| crystal | space group | method | intensity reflection coefficient at 450 nm [%] | intensity reflection coefficient at 550 nm [%] | intensity reflection coefficient at 633 nm [%] | intensity reflection coefficient at 650 nm [%] |
|---|---|---|---|---|---|---|
| monoclinic Ga$_{3}$Mo | C2/m | r2SCAN meta-GGA | 53 | 52 | 52 | 52 |